DFT results

benzaldehyde adsorbed on amorphous SiO2 with 4.1 OH per nm² (molecular adsorption, coverage 0.69 nm⁻²) was studied in r²SCAN+rVV10 (remark: one small patch, and a learned potential made the glass; the surface is metastable, as it has a lower form; at best metastable, as a reacted form is lower in r2SCAN+rVV10), where its shortest hydrogen bond (O-H···O, from the surface's H to the acceptor) equals 1.70 Å, its largest change in C-C bond length on adsorption equals -0.028 Å and its largest change in C-O bond length on adsorption equals 0.025 Å.